DFT results

Calculations on RhCp(CO)2 adsorbed on Rh(211) precovered with 1.7 (Cp) per nm² (surface cell area 1.78 nm²) with optB88-vdW//rev-vdW-DF2 (remark: the same calculation in rev-vdW-DF2 missed its lab check on clean surfaces; the layer rearranges into a higher form than its reference, and a lower one may exist; an adsorbate's ring lies on the surface, and has nearly left its metal; the search may have missed a lower arrangement of the layer) yield a ΔE_ads (negative for stable adsorption) of -4.00 eV.